Calculated properties

| formula | case | method | remark | change in electron Schottky barrier height on polarization reversal (P away from minus toward the electrode) [eV] |
|---|---|---|---|---|
| a shorted capacitor of polar (Pca21) Hf0.5Zr0.5O2 (001) between Ti-ended TiN(111) electrodes | 8 cation planes thick, ordered alloy, rock-salt TiN strained to fit the film, abrupt single-domain model, polarization counted from cubic fluorite, with 1/6 O added for each outermost cation at its top interface, at the top electrode | TASK on r2SCAN+rVV10 geometries | the same calculation in r2SCAN+rVV10 missed its lab check; sensitive to spin; includes any change in the interface's bonding | 0.19 |
| W/o-Hf$_{0.5}$Zr$_{0.5}$O$_2$/W stack in short circuit ((001)-oriented Pca2_1 film, (110)-oriented metal) | 8 cation planes thick, ordered alloy, bcc W strained to fit the film, abrupt single-domain model, polarization counted from cubic fluorite, with Hf in place of all the outermost cations at its top interface, at the top electrode | PBEsol with a finer k-mesh on r2SCAN+rVV10 geometries | the same calculation in r2SCAN+rVV10 missed its lab check; includes any change in the interface's bonding | -0.45 |